Calculations on boron replacing oxygen in sinoite (Si2ON2) with r2SCAN meta-GGA (remark: the spin is unsure) yield a number of unpaired spins in charge state +3 of 0.0, a number of unpaired spins in charge state +1 of 0.0, a number of unpaired spins in charge state 0 of 1, a number of unpaired spins in charge state -1 of 2, a number of unpaired spins in charge state -2 of 1 and a m_loc(B), q = 0, PAW-sphere projection of 0.37 Bohr magnetons.

With LAK ΔSCF on r2SCAN geometries, we obtain for an O atom (of a hydroxyl; neighbours Ga at 1.85 Å (which has 4 O), Zn at 1.99 Å (4 O); H at 0.975 Å; 0.98 Å from the defect) at an O vacancy holding two H (charge +2; as one H on metal and a hydroxyl; the missing O was bonded to 1 In, 1 Ga and 2 Zn; nearest metals Ga at 1.8 Å, In at 2.1 Å, Zn at 2.4 Å, Zn at 2.5 Å and In at 3.5 Å) in InGaZnO4 (amorphous, quench rate = 270 K/ps) (remark: a learned potential made the glass; without the cell's charged background, about 0.2 eV higher per unit of positive charge) an O 1s BE shift vs. mean O BE of the defect-free film of 2.15 eV.

With rev-vdW-DF2, we obtain for CH3CCH2 on the Si-terminated C49-TiSi2(021) surface (a < c < b) a q_Bader(ads) of -0.83 e, an adsorbate-induced work function change, one adsorbate per 1.36 nm² of -0.38 eV and a highest harmonic vibrational frequency of the adsorbate of 3077 1/cm.

Calculations on the reaction SiClN(CH3)2* → N(CH3)2* + SiCl* on Ni-terminated δ-Ni2Si(100) (axes b < a < c) with harmonic transition-state theory on rev-vdW-DF2 (remark: this method missed its lab check on barriers) yield a lg(k_fwd/s⁻¹) at 200 °C of 2.4, a lg(k_fwd/s⁻¹) at 300 °C of 4.3, a lg(k_fwd/s⁻¹) at 400 °C of 5.6 and a log10(k_rev/s⁻¹) at 300 °C, per site at unit coverages of 7.2.

Calculations on the band of the bend of OH bonded to Si (the highest in wavenumber of 3 such; one mode per cell) at the reacting site before the step Hf-O-H* + ZrCl4 → Hf-O-ZrCl3* + HCl (earlier: HfCl4 binds at O-H and loses Cl as HCl, then H2O replaces the grafted group's Cl with OH, releasing HCl (three times)) on OH-terminated α-cristobalite SiO2(101) with 4.9 single Si-OH groups per nm² (1.6 nm² per periodic cell) with DFT (PBEsol) (remark: not checked against measurements) yield an IIR per cell (E ⊥ surface) of 27 km/mol.

Calculations on a C atom (bonded to 3 H and In; one of 2 alike) of intact adsorbed InMe3 on HfO2(-111) (monoclinic, hydroxylated, 2.3 terminal OH nm⁻² + 2.3 bridging OH nm⁻²) (adsorbate coverage of 0.76 per nm²) with PBEsol ΔSCF on r2SCAN+rVV10 geometries (remark: not checked against measurements) yield a ΔBE(C 1s) vs. C bonded to 3 H and In in InMe3(g) of -0.68 eV.

With r2SCAN meta-GGA, we obtain for a free-standing (110) nanofilm (thickness 1.03 nm) of Pt-Al compound PtAl (space group P2_13, no. 198) (18 atomic planes, both surfaces truncated at the Al plane 0.65 Å above the next Al/Pt plane) a Fermi-level DOS per atom of 0.286 states/(eV atom).

Calculations on gaseous WF5(SMe) (name: pentafluoro(methanethiolato)tungsten) with ωB97M-V without VV10//ωB97X-D3(BJ) (remark: not checked against measurements) yield a mean static electronic polarisability of 12.5 Å3.

Calculations on an In atom (bonded to 5 O; 3.19 Å from the defect) at interstitial H (charge +1; as a hydroxyl; nearest metals In at 2.7 Å, In at 2.8 Å, In at 2.8 Å, Ga at 3.0 Å and In at 3.2 Å) in amorphous InGaO_x (In/Ga = 3/1) with LAK on r2SCAN geometries (remark: such values missed their lab check, which had only other elements; a learned potential made the glass; includes a lasting rearrangement of the glass) yield a quadrupole coupling constant C_Q of ¹¹⁵In of 151 MHz.

With DFT (PBEsol), we obtain for nickel replacing carbon in 4H-SiC (polytype 4H, site C(k), defect charge +2, Ni off-site after relaxation, similar to interstitial + adjacent vacancy) (remark: from a small supercell, whose images affect the defect strongly) an on-site spring constant k_min of nickel in the most compliant direction of 8.9 eV/Å², an on-site force constant of Ni along the intermediate principal axis of 17.0 eV/Å² and a maximum principal value of the onsite force-constant tensor Φii of the nickel atom of 17.5 eV/Å².

With HSE06 hybrid DFT, we obtain for Al adatom on a freestanding 2H-MoS2 monolayer (remark: such sites, shapes and spins missed their lab check) a Δz of Al above the outermost atomic plane (q = 0) of 1.82 Å and a Bader charge on Al (q = 0) of 0.97 e.

With HSE06 hybrid DFT, we obtain for an adatom of Au on free-standing monolayer 1T-HfS2 (remark: such sites, shapes and spins missed their lab check) a Δz of Au above the outermost atomic plane (q = -1) of 1.80 Å and a Bader charge on Au (q = -1) of -0.33 e.

Calculations on the gas-phase reaction CrO2Cl2⁻ → CrOCl2 + O⁻ with ωB97M-V//ωB97X-D3(BJ) (remark: not checked against measurements; unsure, as CCSD(T) disagrees; the double hybrid and the other functionals disagree) yield a ΔE_diss(0 K) of 6.10 eV.

Calculations on an arsenic vacancy in ZB GaAs (charge +3, atom: Ga with 3 As at 2.39 Å, 3.0 Å from the defect) with HSE06 ΔSCF on r2SCAN geometries (remark: such values missed their lab check, which had only other elements; one k-point can split like atoms by about 0.3 eV) yield a Ga 2p binding energy shift with respect to the pristine bulk of 1.28 eV.

Calculations on an O atom (bonded to 2 In and 1 Ga; to 3 In and 1 Zn without the defect; 2.42 Å from the defect) at an O vacancy (charge +2; the missing O was bonded to 2 In and 2 Ga; nearest metals In at 2.2 Å, Ga at 2.2 Å, Ga at 2.3 Å, In at 2.4 Å and In at 3.0 Å) in amorphous In-Ga-Zn oxide (In:Ga:Zn = 3:2:1) with LAK on r2SCAN geometries (remark: such values missed their lab check; a learned potential made the glass; includes a lasting rearrangement of the glass) yield a ¹⁷O NMR quadrupolar coupling parameter C_Q of 4.54 MHz.

With harmonic transition-state theory on RPBE//rev-vdW-DF2, we obtain for dissociation of adsorbed CH3N into CH3* and N* on Al-terminated RuAl(100) a lg(k_fwd/s⁻¹) at 200 °C of -4.3, a lg(k_fwd/s⁻¹) at 300 °C of -1.1, a lg(k_fwd/s⁻¹) at 400 °C of 1.1 and a log10(k_rev/s⁻¹) at 300 °C, per site at unit coverages of -7.3.

With scalar-relativistic MP2, we obtain for a pair of neutral Si and Co atoms in vacuum (zero of energy at infinitely separated atoms, lowest electronic state obtained) (remark: not checked against measurements) an E_int at R = 0.5 Å of 750.8 eV, an E_int at R = 0.6 Å of 433.2 eV, an E_int at R = 0.7 Å of 258.6 eV, an E_int at R = 0.8 Å of 150.3 eV, an E_int at R = 0.9 Å of 87.33 eV and an E_int at R = 1 Å of 49.41 eV.

With ωB97M-V//PBE0-D3(BJ), we obtain for the gas-phase reaction cyclo[CH(SiH3)CHCHCHCH] → CpH + SiH2 (remark: this method missed its lab check on main-group barriers) a ΔH‡ at 298 K for one step of 290.7 kJ/mol.

With B2GP-PLYP-D3(BJ)//ωB97X-D3(BJ), we obtain for homolytic Sr–allyl bond cleavage in gas-phase Sr(allyl) (remark: not checked against measurements) a D_0 of 1.56 eV.

With r2SCAN+rVV10, we obtain for a polar Pca2_1 HfO2(001) slab between the (111) faces of two rhodium electrodes shorted together (film: 8 cation layers, single domain, electrodes: FCC Rh strained to film, interfaces: abrupt, polarization reference: cubic fluorite) (remark: the same calculation in HSE06 missed its lab check; the electrode is strained by up to 5.8%) a Schottky barrier for electrons ΦBn (P away from the contact) of 2.55 eV, an electron barrier Φe at the interface with positive bound polarization charge of 2.96 eV, a φBp at the interface where P points from the electrode into the film of 2.46 eV and a hole SBH at the interface on the head side of the polarization vector of 2.05 eV.

With r2SCAN+rVV10, we obtain for Al(NMe2)3 adsorbed on amorphous Al2O3 with 7.2 OH per nm² (coverage 0.90 per nm², intact) (remark: not checked against measurements; one small patch, and a learned potential made the glass; counts from the monomer, though the vapour can be largely dimers; the surface is metastable, as it has a lower form; at best metastable, as a reacted form is lower in r2SCAN+rVV10; a bond of the surface opens) a ΔE_ads (negative means binding) of -2.43 eV.

With ωB97M-V/C-PCM//B3LYP-D4, we obtain for the aqueous cleavage of the Si-H bond of Si(GeH3)3-H (a cluster model of SiGe) by HF2⁻ (3 further explicit waters, etchant at 1 mol/L, associative path) (remark: this method missed its lab check; the change with temperature is unreliable) a log10 k (Eyring, per bond, k in s⁻¹, 80 °C, 1 M etchant) of -2.4.

Calculations on the cubic stacking inclusion, four layers thick, on (0001) in Be (space group P6_3/mmc, no. 194) (both interfaces combined) with PBEsol on r2SCAN geometries (remark: not checked against measurements) yield a planar fault energy of 1074 mJ/m².

With HSE06-D3(BJ)//r2SCAN+rVV10, we obtain for an inhibitor layer of isopropanol (bound by iPrOH → C3H7O* + H*, opening a bond of the surface) on amorphous Si3N4 with 4.3 NH2 and 4.3 NH per nm² (1.16 nm² cell) (remark: r2SCAN+rVV10 missed its lab check on layers' densities and losses; one patch of a glass that a learned potential made; sensitive to the site; the slab has a lower form; this layer may not form) a differential adsorption reaction energy per molecule, 0 → 0.9 molecules/nm² (negative = exothermic) of -1.83 eV.

With r2SCAN+rVV10, we obtain for AlCl3 adsorbed on bare GaSb(110) (coverage 0.63 per nm², intact) a total Bader charge summed over the adsorbate atoms, net of nuclear charge of -0.09 e and a vacuum-level change caused by the adsorbate of 0.45 eV.

With LAK, we obtain for an O vacancy in a stack of amorphous HfO2 and amorphous SiO2 between TiN(001) electrodes with 1.7 more O per nm² (4.5 Å from the electrode's outer plane at interface 1 (with the amorphous HfO2), in the amorphous HfO2, at a site bonded to 3 Hf, 8.6×10¹³ per cm²) (remark: one site in one model; only metastable here) an electron transfer to the electrode from the defect (QTAIM/Bader), number of electrons of 0.01.

With scalar-relativistic PBE0, we obtain for an isolated pair of neutral Co and La atoms (lowest electronic state found, classical scattering by the repulsive part of the potential, by centre-of-mass energy) (remark: not checked against measurements) an elastic momentum-transfer cross section Qm at 100 eV of 3.96 Å², an elastic momentum-transfer cross section Qm at 300 eV of 2.65 Å², an elastic momentum-transfer cross section Qm at 1000 eV of 1.53 Å² and an elastic momentum-transfer cross section Qm at 3000 eV of 0.816 Å².

Calculations on the reaction H* + H* → H2(g) (recombinative desorption) with one atom from each of two neighbouring top atoms that aren't dimerised (GeH-H and SnH-H) on hydrogen-passivated germanium (001) surface with 2×1 periodicity (in-plane supercell area 2.56 nm²) with RPBE//r2SCAN+rVV10 (remark: r2SCAN+rVV10 missed its lab check on barriers; a lower path may exist) yield an activation energy Ea of 1.35 eV and a ΔE‡_rev (adsorbed products) of 1.83 eV.

Calculations on Ti adatom on a freestanding GaS monolayer with r2SCAN+rVV10 with spin–orbit coupling (remark: the same atoms are lower as another defect; an unsure charge correction; such values missed their lab check) yield a (-1/-2) charge transition level above the VBM of 2.99 eV, a (-1/-2) charge transition level below the CBM of -0.19 eV and a vacuum-referenced (-1/-2) charge transition level of -3.50 eV.

Calculations on substitutional molybdenum in diamond cubic Si (total magnetization (μB): 2 for q = 0, 1 for q = -1) with r2SCAN + one-dimensional multiphonon theory with HSE06 coupling (remark: one charge would lose its carrier to a band; such values missed their lab check badly, and real capture can be far faster) yield a direct nonradiative multiphonon electron capture cross section at T = 300 K, initial charge state 0 of 1.1e-17 cm².

Calculations on the Ru-Al compound Ru2Al3 (space group I4/mmm, no. 139) with rev-vdW-DF2 yield a formation energy of -0.67 eV/atom.

Calculations on the polar dissociation of an isolated Fe(CO)3(NH3) molecule to Fe(CO)2(NH3)⁻ and CO⁺ by electron impact with r2SCAN-D4//ωB97X-D3(BJ) (remark: not checked against measurements; a ground state's spin is unsure) yield a 0 K thermochemical threshold energy of 15.17 eV.